Calculated properties

Crystal  Symmetry  System  Method  Result
orthorhombic IrRuO4  Cmmm  neutral oxygen interstitial (O_i), 24-atom supercell  HISS  density of states N(E) averaged over approximately EF ± 0.4 eV 0.236 states/eV per atom
tetragonal NbSiSb  P4/nmm  -  DFT-HSE06  density of states N(E) averaged over approximately EF ± 0.2 eV 0.124 states/eV per atom
B2 FeCo  -  substitutional iridium impurity at the cobalt site (Ir_Co), on 1 of 16 sublattice sites  DFT-r2SCAN  lattice parameter a 2.852 Å; ⟨d⟩ from the doped site to its 8 NNs 2.525 Å; atomic volume change ΔΩ/Ω0 1.469 %
La3TiPd12  P4/mmm  neutral Pd vacancy (site 3 of 5), 32-atom cell  DFT-PBEsol  density of states N(E) averaged over approximately EF ± 0.4 eV 0.304 states/eV per atom